Computed values

With rev-vdW-DF2, we obtain for OH on As's site in free-standing monolayer arsenene (buckled honeycomb) a preferred charge state when the Fermi level lies at the middle of the band gap of 0.00 e.
With HSE06 hybrid DFT, we obtain for Mo_W in free-standing monolayer 2H-WS2 under 2% biaxial tensile strain a preferred charge state when the Fermi level lies at the middle of the band gap of 0.00 e and a q of the only stable charge state of 0.00 e.
Calculations on Cr_W in free-standing monolayer Janus 2H-WSSe with r2SCAN+rVV10 yield a preferred charge state when the Fermi level lies at the middle of the band gap of 0.00 e.
With rev-vdW-DF2, we obtain for free-standing 1T-PtSe2 monolayer with Al at the Se site a preferred charge state when the Fermi level lies at the middle of the band gap of 0.00 e.